Q: What does r2SCAN meta-GGA give for HfPdAu intermetallic in I4mm?
A: The C11 is 223 GPa, the C12 is 169 GPa, the C13 is 126 GPa, the C33 is 309 GPa, the C44 is 71.3 GPa and the C66 is 119 GPa.

As measured, MnTe (P63/mmc) has a refractive index of 3.26 (at 589 nm). As measured, MnTe (hexagonal, P63/mmc) has an electronic permittivity of 11.5 (single crystal, 300 K, unpolarised light, Kramers-Kronig of IR reflectance).
Q: What does r2SCAN+rVV10 shifted to the HSE06 gap give for rock-salt MnTe in Fm-3m?
A: The long-wavelength refractive index is 3.37, the high-frequency dielectric constant ε_∞ is 11.4, the 589 nm refractive index is 4.32, the direct optical absorption onset E_onset at 1 μm⁻¹ is 1.90 eV, the theoretical excess of the optical onset over the energy gap is 0.97 eV and the direct optical absorption onset E_onset at 10 μm⁻¹ is 2.16 eV.

Q: What does HSE06 hybrid DFT give for YAm2TaO6 (yttrium americium tantalum oxide) in P21/c?
A: The theoretical band gap E_g is 1.63 eV.

Task: estimate the r2SCAN+rVV10 result for C16H11ClO2 in P-1.
Answer: electric field gradient (EFG) V_zz at chlorine nuclei 34.2 ×10²¹ V/m², chlorine electric field gradient (EFG) asymmetry parameter 0.08, size of the Cl NMR quadrupolar coupling C_Q 67.5 MHz and highest ν_NQR(Cl) 33.8 MHz

Task: estimate the r2SCAN+rVV10 result for CuAlBrCl3 in P1.
Answer: average electron effective mass 0.41 m_e

Q: What does r2SCAN meta-GGA give for Ti2Ir2PdCuAl2 in P-4m2?
A: The Ti-3d N(E_F) per eV per Ti atom is 1.16, the Ir-5d N(E_F) per eV per Ir atom is 0.43, the Pd-4d N(E_F) per eV per Pd atom is 0.48, the Cu-3d N(E_F) per eV per Cu atom is 0.28 and the Al-3p N(E_F) per eV per Al atom is 0.37.

Task: estimate the r2SCAN+U result for LaNiB3O7 in Cmme.
Answer: maximum spin moment within an atomic sphere 1.68 μB, average spin splitting in the highest 1 eV of occupied states 0.015 eV, average spin splitting within 1 eV above the conduction band minimum 0.006 eV and energy by which the best altermagnetic configuration is favored over the best non-altermagnetic one 0.1 meV per magnetic atom

Task: estimate the r2SCAN meta-GGA result for SrIrZnSn2 intermetallic in P4/nmm.
Answer: plasma energy 4.69 eV, square root of the mean-square Fermi velocity 6.86 ×10⁵ m/s, bulk resistivity × electron mean free path 15.8 ×10⁻¹⁶ Ω m², lowest free-carrier plasma energy 3.94 eV, maximum Drude plasma frequency 5.02 eV and ρ_0λ along the best axis 13.9 ×10⁻¹⁶ Ω m²

Q: What does r2SCAN meta-GGA give for Sc5HfP6 (scandium hafnium phosphide) in C2/m?
A: The reflectance at 450 nm is 40 %, the reflectance at 550 nm is 42 %, the reflectance at 633 nm is 40 % and the reflectance at 650 nm is 39 %.

Task: estimate the r2SCAN meta-GGA result for YCuZn3 in Cmcm.
Answer: plasma energy 6.13 eV, square root of the mean-square Fermi velocity 6.90 ×10⁵ m/s, bulk resistivity × electron mean free path 9.64 ×10⁻¹⁶ Ω m², lowest free-carrier plasma energy 5.56 eV, maximum Drude plasma frequency 6.48 eV and ρ_0λ along the best axis 8.64 ×10⁻¹⁶ Ω m²

Task: estimate the r2SCAN meta-GGA result for Fe9Rh3B4 (iron rhodium boride) in Pm.
Answer: plasma energy 2.69 eV, square root of the mean-square Fermi velocity 2.40 ×10⁵ m/s, bulk resistivity × electron mean free path 20.9 ×10⁻¹⁶ Ω m², lowest free-carrier plasma energy 2.51 eV, maximum Drude plasma frequency 2.94 eV and ρ_0λ along the best axis 18.7 ×10⁻¹⁶ Ω m²

Q: What does r2SCAN meta-GGA give for La2NiCu3As4 (lanthanum nickel copper arsenide) in P-4m2?
A: The reflectance at 450 nm is 48 %, the reflectance at 550 nm is 52 %, the reflectance at 633 nm is 53 % and the reflectance at 650 nm is 53 %.

Q: What does r2SCAN meta-GGA give for Pd4Cu2Au5 in C2/m?
A: The average Bader charge of Pd is -0.03 e, the average Bader charge of Cu is 0.35 e and the average Bader charge of Au is -0.11 e.

Q: What does r2SCAN meta-GGA give for hexagonal Laves phase HfFe2?
A: The modulus of elasticity in shear is 91.8 GPa, the Young's modulus of elasticity is 229 GPa, the Poisson's ratio is 0.25, the mass density is 11.1 g/cm3, the bulk modulus is 149 GPa and the Ranganathan–Ostoja-Starzewski anisotropy index is 0.06.

Task: estimate the r2SCAN meta-GGA result for SrMg2Au2Zn2 intermetallic in R-3m.
Answer: reflectance at 450 nm 53 %, reflectance at 550 nm 68 %, reflectance at 633 nm 75 % and reflectance at 650 nm 75 %

Q: What does r2SCAN meta-GGA give for Ti4PtC2 (titanium platinum carbide) in Cmcm?
A: The reflectance at 450 nm is 46 %, the reflectance at 550 nm is 45 %, the reflectance at 633 nm is 48 % and the reflectance at 650 nm is 48 %.